| formula | symmetry | case | theory | result |
|---|---|---|---|---|
| CsHf5Zr4N10 (cesium hafnium zirconium nitride) | R-3m, No. 166 | - | r2SCAN meta-GGA | net spin moment 0.00 μ_B/atom |
| Co-Au-Ga compound Co5Au2Ga2 | I4/mmm, No. 139 | - | r2SCAN meta-GGA | K0 159 GPa |
| BaN2Nb4O3 | I4/mmm, No. 139 | - | r2SCAN meta-GGA | E_f -1.93 eV/atom |
| Na2MoO4 (sodium molybdenum oxide) | Fd-3m, No. 227 | (3 1 1)-oriented surface | r2SCAN meta-GGA | surface formation energy 0.67 J/m^2 |